{"compound": "scandium indium nitride ScInN2", "space_group": "Cm", "method": "GGA-PBEsol", "ΔH_f [eV/atom]": -0.93}
{"compound": "titanium zinc silicide Ti2ZnSi", "space_group": "Pmmm", "method": "PET-MAD-S 1.6 (machine-learned potential)", "ΔH_f [eV/atom]": -0.46}
{"compound": "orthorhombic TiNiSi", "space_group": "Pnma", "method": "MACE-MPA-0 (machine-learned potential)", "ΔH_f [eV/atom]": -0.85}
{"compound": "zinc titanium antimonide ZnTiSb2", "space_group": "R3m", "system": "atomically thin sheet, 1L", "method": "PET-OMat-S+D3(BJ) (machine-learned potential)", "ΔH_f [eV/atom]": 0.16}